Relaxed structures from a DFT study of these cases:
- (1,3-cyclohexadiene)(p-cymene)ruthenium adsorbed on Cu2O(100) with 5.6 bridging OH per nm² (a model of copper's native oxide)
- the reaction O-H* + Ru(cymene)(chd) → O-Ru(cymene)(chd·H)* (Ru(cymene)(chd) = (1,3-cyclohexadiene)(p-cymene)ruthenium) on Cu2O(100) with 5.6 bridging OH per nm² (a model of copper's native oxide)
- the reaction O-H* + Ru(cymene)(chd) → O-Ru(chd)(cymene·H)* (Ru(cymene)(chd) = (1,3-cyclohexadiene)(p-cymene)ruthenium) on Cu2O(100) with 5.6 bridging OH per nm² (a model of copper's native oxide)
- the reaction Ru(cymene)(chd) → Ru(cymene)* + chd (with one of the surface's OH pulled off it and onto the Ru in the product's settled form; Ru(cymene)(chd) = (1,3-cyclohexadiene)(p-cymene)ruthenium) on Cu2O(100) with 5.6 bridging OH per nm² (a model of copper's native oxide)
- the reaction Ru(cymene)(chd) → C16H21Ru* + H* (by C-H scission, and then H2O leaves to the gas, taking the surface's OH with it; Ru(cymene)(chd) = (1,3-cyclohexadiene)(p-cymene)ruthenium) on Cu2O(100) with 5.6 bridging OH per nm² (a model of copper's native oxide)

They can include metastable forms and reference structures, such as a clean host or a free molecule. Learned potentials proposed many of the starting structures, and made any amorphous part.

A slab (C16Cu64H36O39Ru), relaxed in r2SCAN+rVV10 with the first 56 atoms held:
156
Lattice="11.9648 0 0 0 11.9648 0 0 0 32.5" pbc="T T F"
H 2.984 0.804 6.008
H 8.967 0.816 6.012
H 5.975 3.802 6.002
H 11.955 3.81 6.005
H 2.991 6.791 6.003
H 8.97 6.787 6
H 5.982 9.79 6.003
H 11.963 9.783 6.015
O 5.976 2.989 6.521
O 11.957 2.994 6.521
O 2.989 5.976 6.522
O 8.971 5.975 6.521
O 5.98 8.975 6.521
O 11.962 8.967 6.53
O 2.984 11.954 6.526
O 8.966 11.963 6.525
Cu 1.565 0.014 7.71
Cu 4.402 0.014 7.711
Cu 7.549 0.019 7.711
Cu 10.384 0.017 7.71
Cu 1.411 3.013 7.706
Cu 4.558 3.011 7.706
Cu 7.394 3.013 7.707
Cu 10.54 3.014 7.707
Cu 1.57 6.001 7.707
Cu 4.406 5.999 7.708
Cu 7.552 5.999 7.706
Cu 10.388 6.001 7.708
Cu 1.416 8.988 7.714
Cu 4.563 8.997 7.707
Cu 7.397 8.995 7.708
Cu 10.542 8.988 7.713
O 5.975 0.001 8.656
O 2.984 2.989 8.651
O 8.967 2.991 8.653
O 5.98 5.982 8.652
O 11.962 5.983 8.652
O 2.992 8.972 8.655
O 8.968 8.971 8.656
O 11.957 11.963 8.655
Cu 2.983 1.487 9.713
Cu 5.978 1.505 9.71
Cu 8.969 1.488 9.714
Cu 11.959 1.503 9.708
Cu 2.985 4.491 9.708
Cu 5.98 4.481 9.716
Cu 8.97 4.493 9.71
Cu 11.96 4.482 9.714
Cu 2.989 7.469 9.715
Cu 5.978 7.486 9.708
Cu 8.969 7.469 9.718
Cu 11.961 7.485 9.71
Cu 2.986 10.476 9.71
Cu 5.977 10.463 9.717
Cu 8.969 10.476 9.71
Cu 11.958 10.46 9.715
O 9.001 0.002 10.792
O 6.032 2.991 10.792
O 11.934 2.993 10.781
O 2.941 5.975 10.795
O 9.091 5.976 10.798
O 0.002 8.968 10.783
O 5.85 8.971 10.774
O 2.973 11.961 10.797
Cu 4.514 2.941 11.828
Cu 1.474 2.953 11.825
Cu 4.496 5.968 11.786
Cu 7.561 5.978 11.819
Cu 7.371 8.978 11.787
Cu 10.412 8.957 11.785
Cu 7.496 0.008 11.852
Cu 7.529 3.021 11.87
Cu 10.481 3.025 11.897
Cu 1.499 6.077 11.942
Cu 10.558 6.068 11.932
Cu 1.446 8.989 11.931
Cu 4.393 8.996 11.896
Cu 1.494 11.931 11.895
Cu 4.479 11.963 11.86
Cu 10.493 11.955 11.879
O 6.022 5.977 12.825
O 8.877 8.979 12.812
O 5.993 0.013 12.914
O 2.986 2.884 12.855
O 9.004 3.061 12.982
O 2.932 9.006 13.017
O 0.009 11.905 12.975
O 0.052 6.195 13.075
Cu 11.725 10.158 13.654
Cu 0.029 1.559 13.836
Cu 6.07 1.594 13.848
Cu 6.091 4.417 13.8
Cu 0.077 4.527 13.847
Cu 3.194 4.46 13.755
Cu 3.221 7.389 13.828
Cu 8.916 7.399 13.766
Cu 6.047 7.542 13.803
Cu 6.012 10.389 13.848
Cu 8.918 10.568 13.761
Cu 3.102 1.375 13.89
Cu 9.016 1.461 13.881
Cu 9.085 4.64 13.919
Cu 3.148 10.573 13.947
Cu 11.785 7.785 14.08
O 3.428 5.889 14.893
O 0.087 3.037 14.953
O 6.107 3.026 15.024
O 6.023 8.946 15.019
O 8.926 11.96 14.996
O 3.205 0.021 15.142
O 9.013 6.08 15.073
H 4.327 5.861 15.248
C 11.531 9.205 15.356
H 0.914 3.005 15.453
H 6.951 3.022 15.493
H 9.852 6.249 15.536
H 6.848 8.956 15.522
H 9.722 11.882 15.538
H 4.07 0.054 15.571
H 9.391 8.725 15.719
H 1.649 9.606 15.82
H 1.65 5.798 16.14
C 10.293 9.186 16.122
C 0.633 9.73 16.201
H 0.253 11.845 16.199
H 11.281 4.986 16.471
H 3.177 7.671 16.539
C 0.393 11.037 16.937
C 1.073 6.142 16.991
Ru 11.746 7.992 17.134
C 11.698 5.715 17.162
H 9.041 5.413 17.535
C 10.373 9.64 17.47
H 1.28 11.322 17.506
H 3.828 5.486 17.563
C 3.087 7.538 17.623
H 5.089 6.718 17.754
C 11.133 10.894 17.842
H 10.475 11.774 17.778
C 1.667 7.081 17.873
H 4.427 9.189 17.927
C 4.071 6.438 18.038
H 2.722 9.638 18.045
H 9.507 9.425 18.094
C 10.919 6.178 18.252
C 3.449 8.861 18.285
C 9.515 5.704 18.473
H 8.908 6.481 18.938
H 11.437 10.825 18.89
C 0.891 7.555 18.971
H 9.51 4.836 19.14
H 4.05 6.291 19.121
C 11.521 7.108 19.138
H 3.51 8.766 19.373
H 1.299 8.285 19.655
H 10.924 7.525 19.942
